Calculated properties

| formula | system | functional | remark | bond cleavage energy at 0 K [eV] |
|---|---|---|---|---|
| cleavage of the BCl₂–SiH₃ bond in gas-phase B(SiH₃)Cl₂ | - | ωB97M-V//ωB97X-D3(BJ) | not checked against measurements | 3.75 |
| gas-phase dissociation Si(NMe2)2(OH) → Si(NMe2)2 + OH | - | r2SCAN-D4//ωB97X-D3(BJ) | not checked against measurements | 3.60 |
| cleavage of the Fe(CO)₂–CO bond in gas-phase Fe(CO)₃ | - | CCSD(T)//ωB97X-D3(BJ) | not checked against measurements; spin-contaminated | 1.37 |
| gas-phase dissociation Nb(NMe2)5 → Nb(NMe2)4 + NMe2 | - | B2GP-PLYP-D3(BJ)//ωB97X-D3(BJ) | not checked against measurements | 2.35 |
| gas-phase dissociation Mo(SiMe3)F5 → MoF5 + SiMe3 | - | r2SCAN-D4//ωB97X-D3(BJ) | not checked against measurements; the neutral has a lower form | 1.52 |
| gas-phase CdH₂ fragmenting into CdH and atomic hydrogen | - | ωB97M-V//ωB97X-D3(BJ) | not checked against measurements | 3.12 |
| the gas-phase dissociation triaz → (CH3)2CHNNNC(CH3)2 + H | parent molecule: the neutral radical of the 1,3-diisopropyltriazenido ligand | PBE0-D3(BJ)//ωB97X-D3(BJ) | not checked against measurements | 1.65 |
| gas-phase dissociation Mo(CO)2(PMe3) → Mo(CO)(PMe3) + CO | - | r2SCAN-D4//ωB97X-D3(BJ) | not checked against measurements | 2.83 |
| gas-phase dissociation Al(Me-amd) → Al + Me-amd | Me-amd: N,N'-dimethylacetamidinato | r2SCAN-D4//ωB97X-D3(BJ) | not checked against measurements | 4.17 |
| the gas-phase dissociation MoCp2F2 → MoCp2F + F | - | B2GP-PLYP-D3(BJ)//ωB97X-D3(BJ) | not checked against measurements | 4.03 |
| gas-phase dissociation ZrCl(OMe)3 → Zr(OMe)3 + Cl | - | r2SCAN-D4//ωB97X-D3(BJ) | not checked against measurements | 5.17 |
| gas-phase dissociation B(CH2tBu)Cl2 → B(CH2tBu)Cl + Cl | - | PBE0-D3(BJ)//ωB97X-D3(BJ) | not checked against measurements | 5.05 |
| gas-phase dissociation BF3(NHMe2) → BF3 + HNMe2 | - | PBE0-D3(BJ)//ωB97X-D3(BJ) | not checked against measurements | 1.18 |
| the gas-phase dissociation AlH2(OH2) → AlH2 + H2O | - | ωB97M-V//ωB97X-D3(BJ) | not checked against measurements | 0.59 |
| gas-phase dissociation SiMe3(Me-amd) → SiMe2(Me-amd) + CH3 | Me-amd: N,N'-dimethylacetamidinato | r2SCAN-D4//ωB97X-D3(BJ) | not checked against measurements | 3.28 |
| gas-phase GeH(OH) fragmenting into Ge(OH) and atomic hydrogen | - | B2GP-PLYP-D3(BJ)//ωB97X-D3(BJ) | not checked against measurements | 2.78 |
| gas-phase dissociation GeCl3(OPh) → GeCl2(OPh) + Cl | - | ωB97M-V//ωB97X-D3(BJ) | not checked against measurements | 3.86 |
| cleavage of the B(NCO)₂–NCO bond in gas-phase B(NCO)₃ | - | r2SCAN-D4//ωB97X-D3(BJ) | not checked against measurements | 5.38 |
| cleavage of the Co(CO)₂(OH₂)–NO bond in gas-phase Co(CO)₂(NO)(OH₂) | - | PBE0-D3(BJ)//ωB97X-D3(BJ) | not checked against measurements | 1.91 |
| the gas-phase dissociation GaH3(SMe2) → GaH2(SMe2) + H | - | r2SCAN-D4//ωB97X-D3(BJ) | not checked against measurements | 3.37 |
| the gas-phase dissociation SiF4(NMe3) → SiF4 + NMe3 | - | r2SCAN-D4//ωB97X-D3(BJ) | not checked against measurements | 0.53 |
| gas-phase dissociation 1,4-C6H4(NH2)2 → C6H6N (SMILES Nc1cc[c]cc1) + NH2 | parent molecule: 1,4-diaminobenzene | PBE0-D3(BJ)//ωB97X-D3(BJ) | not checked against measurements | 4.36 |
| gas-phase dissociation ReO3Me → ReO3 + CH3 | - | CCSD(T)//ωB97X-D3(BJ) | not checked against measurements | 3.43 |
| gas-phase MnO(OH)₂ fragmenting into Mn(OH)₂ and atomic oxygen | - | CCSD(T)//ωB97X-D3(BJ) | not checked against measurements; some of this molecule's thresholds have a large triples correction; spin-contaminated | 3.07 |